rhombohedral Sr3Mo2O9 (No. 167) (at 1.5 GPa) was studied in LDA, where its change in volume equals -1.440 %.
Within PBE, trigonal Zn6SSe3Te2 (No. 156) (at 4.5 GPa) is found to have a change in volume of -6.950 %.
tetragonal zirconium titanate (ZrTiO4) (No. 115) (at 10 GPa) was studied in PBEsol, where its change in volume equals -4.770 %.
CdS (P63mc) (at 1 GPa) was studied in PBE, where its change in volume equals -1.801 %.
tetragonal GaAlSb2 (No. 115) (at 2 GPa) was studied in PBE, where its change in volume equals -3.791 %.
rhombohedral Ge2ZrSnO6 (No. 160) (at 9 GPa) was studied in PBEsol, where its change in volume equals -7.176 %.
Within PBE, SrCaAl2O6 (P4/mmm) (at 9 GPa) is found to have a change in volume of -5.093 %.
KNi2PBr (I4mm) (at 3 GPa) was studied in PBE, where its change in volume equals -6.208 %.
Within PBE, SnBi2Te4 (I-4m2) (at 1 GPa) is found to have a change in volume of -2.591 %.
tetragonal WReO6 (No. 123) (at 7.5 GPa) was studied in PBE, where its change in volume equals -2.929 %.
tetragonal Hf2TiN2O (No. 139) (at 12 GPa) was studied in PBEsol, where its change in volume equals -3.907 %.
hexagonal InGaO3 (P63/mmc) (at 3 GPa) was studied in PBEsol, where its change in volume equals -1.530 %.